Calculated properties

When TaNi5Rh2 (Pbam, no. 55) is calculated with r2SCAN + spin-orbit coupling, the MAE/V is 0.30 MJ/m³, the magnetocrystalline anisotropy energy is 0.037 meV per magnetic atom, the anisotropy field is 1.9 T, the hardness parameter κ is 1.56 and the theoretical maximum energy product is 31 kJ/m³.
When rock-salt niobium nitride (100) deposited on tantalum nitride (11-20) (P-62m) is calculated with r2SCAN+rVV10, the ideal work of separation (W_sep) is 2.00 J/m^2 and the Φ(NbN) − Φ(TaN) is -2.01 eV.
We ran r2SCAN on Ag2InGaS4 (I-4, no. 82) and found that its hole-polaron mass m_pol is 0.99 m_0.
We ran r2SCAN + spin-orbit coupling on ThCo9Si2 (I41/amd) and found that its anisotropy field is 1.7 T.
When the 193Ir Mössbauer spectrum of SnIrS (P2_1/c, no. 14) is calculated with r2SCAN, the QS(Ir) is 2.79 mm/s, the zz component of the Ir electric-field-gradient tensor in its principal axis system is 17.7 ×10²¹ V/m² and the EFG asymmetry parameter η at the Ir site is 0.35.
When Ca2AuGa5 (Cmcm, no. 63) is calculated with r2SCAN, the zz component of the Au electric-field-gradient tensor in its principal axis system is 32.5 ×10²¹ V/m², the EFG asymmetry parameter η at the Au site is 0.08, the abs(C_Q) for Au is 429 MHz and the highest NQR transition frequency for Au is 215 MHz.
When the interface between RhTi and a-SiO2 is calculated with r2SCAN (remark: a learned potential made the glass), the unrelaxed work of separation is 1.863 J/m^2.
We ran r2SCAN+rVV10 with HSE06 band edges on I41md NbAs(001) on P42/nmc ZrO2(001) (remark: this method failed a lab check: a barrier's change between two metals on one substrate) and found that its electron Schottky barrier is 1.37 eV.
We ran r2SCAN with HSE06 band edges on a Ba interstitial (Ba_i) in barium nitride hydride (R-3m, no. 166) and found that its 0–0 transition energy for hole capture starting from charge state +1 is 1.45 eV, its relaxation energy for hole capture in charge state +1 is 0.38 eV, its mean phonon energy ħω for hole capture at q = +1 is 55 meV, its luminescence peak if a centre of charge +1 captures a hole radiatively is 1.08 eV and its PL band width W(300 K) for hole capture by the +1 state is 0.38 eV.
We ran r2SCAN + spin-orbit coupling on Ga2AlVO6 (C2/c) and found that its μ_orb of V (spins ∥ [−0.91 0 1]) is -0.033 Bohr magnetons.
When a W-on-Sb substitution (W_Sb) in Ba2ScSbO6 (Fm-3m, no. 225) is calculated with r2SCAN with HSE06 band edges, the 0–0 transition energy for hole capture starting from charge state 0 is 3.95 eV, the relaxation energy for hole capture in charge state 0 is 1.00 eV, the mean phonon energy ħω for hole capture at q = 0 is 85 meV, the luminescence peak if a centre of charge 0 captures a hole radiatively is 2.94 eV and the PL band width W(300 K) for hole capture by the 0 state is 0.71 eV.
We ran r2SCAN+rVV10 on Ba2MgAu (R3m, no. 160) and found that its ⟨V_Bader⟩(Ba) is 47.9 Å³, its ⟨V_Bader⟩(Mg) is 19.3 Å³ and its ⟨V_Bader⟩(Au) is 50.1 Å³.
When Na3Y(CO3)3 (Ama2, no. 40) is calculated with r2SCAN, the RMS atomic displacement (C, a axis, 298 K) is 0.092 angstrom, the RMS atomic displacement (C, b axis, 298 K) is 0.091 angstrom, the √⟨u_c²⟩ of C at 298 K is 0.092 angstrom, the RMS atomic displacement (O, a axis, 298 K) is 0.117 angstrom, the RMS atomic displacement (O, b axis, 298 K) is 0.105 angstrom and the √⟨u_c²⟩ of O at 298 K is 0.120 angstrom.
When LaNi3Pt2 (P6/mmm) is calculated with r2SCAN, the zz component of the Pt electric-field-gradient tensor in its principal axis system is -20.6 ×10²¹ V/m² and the EFG asymmetry parameter η at the Pt site is 0.00.
We ran r2SCAN with HSE06 band edges on a Ti-on-Ta substitution (Ti_Ta) in wolframite-type scandium tantalate (P2/c, no. 13) (in the growth regime where the defect forms most readily) (remark: further charges may be stable) and found that its E_f(q = +3, E_F = E_VBM) is -0.76 eV and its E_f(q = +2, E_F = E_VBM) is 0.02 eV.
When rock salt lithium iodide is calculated with r2SCAN+D3, the Γ-point TO mode frequency is 146 cm⁻¹. In the lab, LiI (Fm-3m) shows a zone-centre TO phonon of 144 cm⁻¹ (NaCl structure).
When Ca2V3O8 (C2/m) is calculated with GW (G0W0 from r2SCAN), the computed electronic band gap is 1.2 eV.
We ran r2SCAN on Hf2TiPt (P4/mmm, no. 123) and found that its zz component of the Hf electric-field-gradient tensor in its principal axis system is 3.10 ×10²¹ V/m², its abs(C_Q) for Hf is 253 MHz and its highest NQR transition frequency for Hf is 54.2 MHz.
We ran HSE06 on a random solid solution of CdSi0.875Ge0.125P2 (I-42d, no. 122) and found that its computed E_g bowing factor is 0.11 eV.
We ran r2SCAN + spin-orbit coupling on Mn2Co (I4/mmm) and found that its MAE/V is -1.73 MJ/m³ and its magnetocrystalline anisotropy energy is -0.14 meV per magnetic atom.
When CuPdF5 (Immm, no. 71) is calculated with r2SCAN shifted to the HSE06 gap, the n(589 nm) is 1.85.
When a Ba-on-Pt antisite (Ba_Pt) in BaSm2PtO5 (P4/mbm, no. 127) (in the growth regime where the defect forms most readily) is calculated with r2SCAN with HSE06 band edges, the E_f(q = 0, E_F = E_VBM) is 3.12 eV.
We ran r2SCAN on the 193Ir Mössbauer spectrum of La3IrSn (Pnma) and found that its QS(Ir) is 4.74 mm/s, its zz component of the Ir electric-field-gradient tensor in its principal axis system is 30.5 ×10²¹ V/m² and its EFG asymmetry parameter η at the Ir site is 0.21.
When V2RuIr (P21/m) is calculated with r2SCAN, the elastic constant C25 is -15.6 GPa and the elastic constant C35 is 10.5 GPa.
We ran r2SCAN + spin-orbit coupling on Ti4Ta2In (C2/m) and found that its MAE/V is 2.24 MJ/m³, its magnetocrystalline anisotropy energy is 0.45 meV per magnetic atom, its anisotropy field is 13 T, its hardness parameter κ is 3.79 and its theoretical maximum energy product is 39 kJ/m³.
We ran r2SCAN + spin-orbit coupling on Zr12Co5Bi (Immm, no. 71) and found that its MAE/V is 0.013 MJ/m³ and its magnetocrystalline anisotropy energy is 0.0057 meV per magnetic atom.
When Ta2Ir2GaSb (I-42d, no. 122) is calculated with r2SCAN, the abs(C_Q) for Ir is 226 MHz and the highest NQR transition frequency for Ir is 127 MHz.
We ran HSE06 + spin-orbit coupling on electrons in Sr3SbBO3 (P63/mmc) and found that its Seebeck coefficient S at room temperature and doping concentration 1e+18 cm⁻³ is -573 uV/K, its Seebeck coefficient S at room temperature and doping concentration 1e+19 cm⁻³ is -376 uV/K, its Seebeck coefficient S at room temperature and doping concentration 1e+20 cm⁻³ is -190 uV/K and its Seebeck coefficient S at room temperature and doping concentration 1e+21 cm⁻³ is -62 uV/K.
We ran r2SCAN with HSE06 band edges on a Mn-on-Al substitution (Mn_Al) in strontium thioaluminate (Fddd, no. 70) (32h position, fractional coordinates 0.08, 0.3, 0.25, optimal growth conditions for forming this defect) (remark: further charges may be stable) and found that its E_f(q = +3, E_F = E_VBM) is 0.30 eV, its E_f(q = +2, E_F = E_VBM) is -0.22 eV, its E_f(q = +1, E_F = E_VBM) is -0.35 eV and its E_f(q = 0, E_F = E_VBM) is 0.67 eV.
When mobile electrons in Ba2Ni3O8 (C2/m, no. 12) is calculated with HSE06 + spin-orbit coupling, the Seebeck coefficient S at T = 900 K and doping concentration 1e+18 cm⁻³ is -821 uV/K, the Seebeck coefficient S at T = 900 K and doping concentration 1e+19 cm⁻³ is -623 uV/K, the Seebeck coefficient S at T = 900 K and doping concentration 1e+20 cm⁻³ is -425 uV/K and the Seebeck coefficient S at T = 900 K and doping concentration 1e+21 cm⁻³ is -231 uV/K.
We ran r2SCAN on Pd6AuSb (P4/mmm, no. 123) and found that its zz component of the Au electric-field-gradient tensor in its principal axis system is -0.77 ×10²¹ V/m², its EFG asymmetry parameter η at the Au site is 0.00, its abs(C_Q) for Au is 10.2 MHz and its highest NQR transition frequency for Au is 5.12 MHz.
When MgAg3Au4 (I4/mmm, no. 139) is calculated with r2SCAN, the abs(C_Q) for Au is 82.5 MHz and the highest NQR transition frequency for Au is 46.8 MHz.